Computed values

harmonic transition-state theory on optB88-vdW//rev-vdW-DF2 gives CH₂NH(ads) → CH₂(ads) + NH(ads) on Mo(111) (remark: the same calculation in rev-vdW-DF2 missed its lab check on barriers) a log10 of the forward rate constant in s⁻¹ (200 °C) of 4.3, a log10 of the forward rate constant in s⁻¹ (300 °C) of 5.9, a log10 of the forward rate constant in s⁻¹ (400 °C) of 7.0, a log10 of the backward rate constant in s⁻¹ (300 °C, per site at unit coverages) of 0.7 and a log10 of the reaction probability per collision from the gas (300 °C) of 0.0.